crystal & system & functional & remark & result \\
\hline
amorphous Ga-Zn oxide (Ga:Zn = 5:1) & O atom (bonded to 2 Ga and 1 Zn; 3.74 Å from the defect) at an O vacancy holding one H (charge -1; as H on metal; the missing O was bonded to 3 Ga; nearest metals Ga at 1.9 Å, Ga at 2.0 Å, Ga at 2.5 Å, Ga at 2.9 Å and Zn at 3.0 Å) & HSE06 on r2SCAN geometries & such values missed their lab check; a learned potential made the glass; metals trap two of the electrons; includes a lasting rearrangement of the glass & oxygen-17 quadrupolar coupling C_Q 4.70 MHz \\
a-InZnO (In:Zn = 1:2) & O atom (bonded to 1 In and 3 Zn at 1.95 to 2.28 Å), quenched structure 3, no defects & DFT-r2SCAN & such values missed their lab check; a learned potential made the glass & oxygen-17 quadrupolar coupling C_Q 3.51 MHz; asymmetry parameter η of the electric field gradient tensor 0.51 \\
a-InZnO (In:Zn = 5:1) & O atom (bonded to 4 In; 3.52 Å from the defect) at an O vacancy with one H 2.1 Å away (charge -1; as H on metal; the missing O was bonded to 3 In; the metals nearest to the vacant site are In at 1.7 Å, In at 1.8 Å, In at 2.2 Å, In at 3.6 Å and In at 3.9 Å) & HSE06 on r2SCAN geometries & such values missed their lab check; a learned potential made the glass; the structure isn't a minimum in HSE06; metals trap two of the electrons, and in HSE06 such forms are almost never as stable as charge +1 & oxygen-17 quadrupolar coupling C_Q 1.71 MHz \\
amorphous In-Ga-Zn oxide (In:Ga:Zn = 2:1:3) & O atom (neighbours In at 2.15 Å (which has 6 O), In at 2.15 Å (6 O), In at 2.18 Å (5 O), In at 2.19 Å (5 O); 2.98 Å from the defect) at an O vacancy holding one H (charge +1; as H on metal; the missing O was bonded to 2 In and 2 Zn; nearest metals Zn at 2.0 Å, In at 2.3 Å, In at 2.3 Å, Zn at 3.0 Å and Zn at 3.1 Å) & LAK on r2SCAN geometries & such values missed their lab check; a learned potential made the glass & oxygen-17 quadrupolar coupling C_Q 1.79 MHz; asymmetry parameter η of the electric field gradient tensor 0.88 \\